In3AlGa2As3Sb3 (P31m) | LDA (remark: doubtful: it includes the strain energy of another functional's geometry) | E_form: -0.17 eV/atom
V3CuN (Pm-3m) | r2SCAN | VRH Poisson's ratio: 0.348 | polycrystalline longitudinal sound velocity: 7.158 km s⁻¹ | transverse elastic wave velocity in the polycrystal: 3.455 km s⁻¹ | Debye temperature from elastic constants: 510.4 K
Li2FeAlO4 (Pmn21) | rSCAN | magnetic moment per atom: 0.62 Bohr magnetons per atom
Pu₄BiPb₃ (No. 221) | PET-OMat-S (machine-learned potential) (remark: not the ground state) | bulk modulus B: 47 GPa
Ca4P2HBr (R-3m) | PBEsol (remark: without LO-TO splitting) | top zone-centre optical mode: 676 cm-1
Zn₂Si₂P₃As (No. 5) | PBEsol+D3 (remark: doubtful) | average electron effective mass: 0.34 mₑ
pyrite-type SnO2 (Pa-3) | HSE06 | calculated bandgap energy: 2.65 eV; vs experiment: SnO2 (P42/mnm): band gap = 3.6 eV (bulk)
Mo₃Co₃Al₂ (No. 155) | EAM (force field) | polycrystalline shear modulus in the Voigt-Reuss-Hill approximation: 50.19 GPa | Young's modulus (Voigt–Reuss–Hill average): 134.4 GPa | elastic stiffness constant C11: 218.4 GPa | elastic stiffness constant C12: 110.7 GPa | elastic stiffness constant C13: 106.5 GPa | elastic stiffness constant C33: 178.0 GPa
TaCo₆Ge₅ (No. 65) | r2SCAN | mean atomic volume: 12.6 A^3/atom
SnGe₅Se₁₂ (No. 5) | r2SCAN | calculated bandgap energy: 1.92 eV
NaHSe (sodium hydroselenide) (No. 129) | LC-ωPBE | onset energy of strong light absorption (abs. coeff. 10/μm): 8.673 eV | R(589 nm): 4.996 % | RI at 589 nm: 1.576 | optical constant k at λ = 589 nm: 0.000 | RI at 193 nm: 1.716 | optical constant k at λ = 193 nm: 0.000
K₅AgO₂Te (No. 123) | HSE06 | E_form: -1.02 eV/atom